According to DFT-PBE, Ba₂SnPbTi₄O₁₂ in Amm2, orthorhombic has an energy of formation of -2.73 eV/atom.
At the PET-OMAD-S (machine-learned potential) level, the (11-20) surface of InAlN2 in R3m (9.9 Å film) shows a surface energy of 1.49 J/m2.
At the PBE+D4 level, In2TeSe in R3m shows an energy of formation of -0.36 eV/atom.
According to r²SCAN+rVV10, gallium replacing tin (Ga_Sn) in SnGe₂O₆ in C2/c, monoclinic (substitution level 1/4) has a net spin moment of the cell of 1 μB and a largest spin moment on one atom of 0.244 μB.